Computed values

Q³ α-cristobalite SiO2(101) surface (4.9 SiOH nm⁻²), band of the O-H stretch of weakly hydrogen-bonded OH bonded to Si (2 modes per cell) at the reacting site after the step O-SiMe3* + HfCl4 → O-HfCl3* + SiMe3Cl (earlier: SiMe3(NMe2) binds at O-H and loses NMe2 as HNMe2), 1.6 nm² per periodic cell by rev-vdW-DF2 (remark: such values missed their lab check in r2SCAN+rVV10; the product may have lower forms) → ω_harm (intensity-weighted mean) 3645 1/cm
decomposition of adsorbed CHC(O)CO to adsorbed CHCO and adsorbed CO on the Ir(100) surface by r2SCAN+rVV10//rev-vdW-DF2 (remark: the same calculation in rev-vdW-DF2 missed its lab check) → E_a from the adsorbed reactant 0.05 eV
Si on Ga's site with added H near the interface of amorphous SiO2 on β-Ga2O3(-201), site 2.5 Å deep in the β-Ga2O3 layer from interface 1 by HISS (remark: one site in one model; its depth differs with its charge; not checked against measurements) → binding energy (positive if bound) relative to a free H atom (Fermi level at the VBM of β-Ga2O3) 6.33 eV, binding energy (positive if bound) relative to a free H atom (Fermi level at mid-gap of β-Ga2O3) 3.65 eV, binding energy (positive if bound) relative to a free H atom (Fermi level at the CBM of β-Ga2O3) 0.97 eV
In-Ga-O in the amorphous phase (In:Ga at. ratio 1:5), Ga atom (bonded to 5 O at 1.86 to 2.17 Å), melt-quench model no. 4, without defects by r2SCAN meta-GGA (remark: such values missed their lab check; a learned potential made the glass) → ⁷¹Ga C_Q 34.3 MHz, quadrupolar asymmetry parameter η_Q 0.77
reaction intermediate along the gas-phase insertion pathway from RhCl3 and GeH2 to Rh(GeH2Cl)Cl2, singlet state, old and new bonds both present by ωB97X-D3(BJ) → sum of Hirshfeld atomic charges Σq over the fragment from reactant 1 -0.28 e
dissociative electron attachment to gas-phase TaCl4(NH2) yielding Cl⁻ and TaCl3(NH2) by CCSD(T)//ωB97X-D3(BJ) (remark: not checked against measurements) → thermochemical reaction threshold ΔE(0 K) 0.41 eV
HfO2(001) (monoclinic, aminated, 3.8 bridging NH2 + 3.8 bridging OH per nm²), surface Hf atom (bonded to 5 O and N, and to F of the adsorbate; 1.1 Å below the adsorbate-free surface's top heavy atom; Hf-O 2.02 to 2.31 Å, Hf-N 2.23 Å, Hf-adsorbate F 2.01 Å) beside reacted ClF3 (split into ClF (with no bond to the surface) and 2 × F (on Hf)), surface coverage 0.95 nm⁻² by PBEsol ΔSCF on r2SCAN+rVV10 geometries (remark: its lab check passed, but had no case like this; the surface is metastable, as it has a lower form; other products may be lower; less sure for a transition metal in a compound) → Hf 4f7/2 BE shift from the substrate signal -0.11 eV
amorphous In2O3, O atom (bonded to 4 In; 3.99 Å from the defect) at interstitial H (charge -1; as a hydroxyl; nearest metals In at 2.6 Å, In at 2.7 Å, In at 2.9 Å, In at 3.2 Å and In at 3.2 Å) by r2SCAN meta-GGA (remark: such values missed their lab check; a learned potential made the glass; metals trap two of the electrons, and in HSE06 such forms are almost never as stable as charge +1; includes a lasting rearrangement of the glass) → electric quadrupole coupling constant C_Q of the O-17 nucleus 3.25 MHz, quadrupolar asymmetry parameter η_Q 0.56
cubic boron nitride, Sb_i migration, path: the lowest for long-range travel, charge +3 by HSE06 hybrid DFT (remark: depends on the cell's size; a rival form or path lies close; not checked against measurements) → migration volume (positive if pressure raises the barrier) 6.2 Å³, rate of change of the diffusion barrier with equibiaxial tensile strain in the (001) plane, lowest value over orientations -606 meV/%, maximum ∂E_m/∂ε_biax over orientations, (001) plane, tensile strain positive 161 meV/%, min. dE_m/dε over orientations (uniaxial stress ∥ [110], tensile ε > 0) -422 meV/%, highest change in migration barrier per unit tensile strain over all orientations, uniaxial stress along [110] 109 meV/%
the reaction Rh(acac)3* → Rh(CH3C(O)CHC(CH2)O)(acac)2* + H* on Rh(211) precovered with 5.6 CO per nm², 1.78 nm² cell, acac: acetylacetonate by RPBE//rev-vdW-DF2 → E_TS(covered) − E_TS(clean), both relative to the gas phase 1.06 eV
aluminum nitride, Sb atom occupying a N lattice site (Sb_N), M_tot = 0 μ_B at q = +6, M_tot = 1 μ_B at q = +5 by HSE06 hybrid DFT (remark: one charge is never the lowest (negative U); an unsure charge correction; such barriers missed their lab check, and real ones can be far lower) → classical activation energy for hole capture at charge +5, from the CC diagram 0.01 eV, Marcus activation energy for hole capture by the defect in charge state +5 0.02 eV
In-Ga-O in the amorphous phase (In:Ga at. ratio 2:1), O atom (bonded to 3 In; 2.22 Å from the defect) at interstitial H (charge +1; as a hydroxyl; nearest metals In at 2.5 Å, In at 2.6 Å, In at 2.8 Å, Ga at 2.9 Å and In at 3.0 Å) by r2SCAN meta-GGA (remark: not checked against measurements; a learned potential made the glass; includes a lasting rearrangement of the glass; without the cell's charged background, about 0.2 eV higher per unit of positive charge; with the core hole its sign may differ) → ΔE_B(O 1s, initial state) with respect to the pristine-film O average -0.03 eV, initial-state O 1s core-level binding energy shift relative to the same atom in the defect-free structure 0.20 eV
Bi3SbTe6 (space group R-3m, no. 166), Ge atom occupying a Te lattice site (Ge_Te), ordered alloy, Wyckoff position 6c coordinated by 3 Bi atoms at 3.07 Å on average by r2SCAN+rVV10 with HSE06 band edges (remark: a charge may not be stable; a further charge may be stable; this method missed its lab check) → highest stable charge state 4 e, lowest thermodynamically stable charge state -2 e
elementary step HCHO* → CH2* + O* on the Al/Cu-terminated θ-CuAl2(101) surface by harmonic transition-state theory on rev-vdW-DF2 (remark: this method missed its lab check on barriers) → log10 k_f(200 °C) in s⁻¹ 7.4, log10 k_f(300 °C) in s⁻¹ 8.4, log10 k_f(400 °C) in s⁻¹ 9.1, log10 of the backward rate constant in site⁻¹ s⁻¹ at 300 °C and unit coverages -3.8, log10 γ at 300 °C, γ = reaction probability per gas-surface collision 0.0
oxygen loss from adsorbed HCHO (HCHO* → CH2* + O*) on the Ru(0001) slab carrying 1.9 preadsorbed C5H4Me groups per nm², slab cell with a surface area of 1.59 nm² by rev-vdW-DF2 (remark: this method missed its lab check on clean surfaces' barriers) → E_a from the adsorbed reactant 0.83 eV, E_a of the reverse step, with the products adsorbed apart as the reference 1.83 eV
amorphous oxide with a metal composition of In:Ga:Zn = 2:3:1, Ga atom (bonded to 4 O; 3.46 Å from the defect) at interstitial H (charge -1; as a hydroxyl; nearest metals In at 2.3 Å, Ga at 2.5 Å, Ga at 2.6 Å, Ga at 2.7 Å and Zn at 3.0 Å) by r2SCAN meta-GGA (remark: such values missed their lab check; a learned potential made the glass; metals trap two of the electrons, and in HSE06 such forms are almost never as stable as charge +1; includes a lasting rearrangement of the glass; the sign means little, as η is near 1) → ⁷¹Ga C_Q -14.4 MHz, quadrupolar asymmetry parameter η_Q 0.94